{"formula": "ordered Mg0.25Zn0.25Cd0.5O", "sg": "Amm2", "xc": "PBEsol", "bulk elastic modulus [GPa]": 118}
{"formula": "ordered CdAl2Se1.5S2.5", "sg": "Cm", "xc": "PET-MAD-S 1.6 (machine-learned potential)", "bulk elastic modulus [GPa]": 82}